First-principles data

formula, space group, case, theory, density of states within about 0.4 eV of the Fermi level [states/eV per atom]
Cr, "Pm3̄n, No. 223", "vanadium on a lattice site (14-fold site), 1 out of 32", DFT-PBEsol, 0.795
rock-salt YbP, -, "neutral hydrogen interstitial (Hᵢ), 32 atoms/cell", DFT-HSE06, 0.969